Simulation summary

formula & case & functional & remark & log10 of the prefactor of the forward reaction in s⁻¹ (250 °C) & log10 of the rate constant of the forward reaction in s⁻¹ (250 °C) \\
\hline
W(110) with a (2×1) array of threefold-coordinated O adatoms at a coverage of 0.5 ML & reaction C4H9S* → C4H9* + S* at a full inhibitor layer of butanethiol (bound by BuSH → C4H9S* + ½ H2; 5.3 per nm²), surface cell area 1.70 nm² & transition-state theory on r²SCAN+rVV10 & this method missed its lab check on layers' densities and losses; with estimated vibrations & 13.7 & 5.4 \\
clean TiSi2(001) with the C54 structure & reaction C2H5O* → C2H5* + O* at a full inhibitor layer of ethanol (bound by EtOH → C2H5O* + H*; 5.1 per nm²), surface cell area 1.57 nm² & transition-state theory on r²SCAN+rVV10 & this method missed its lab check on layers' densities and losses; a lower path may exist; other bonds change too; the slab has a lower form; with estimated vibrations & 13.7 & -1.9 \\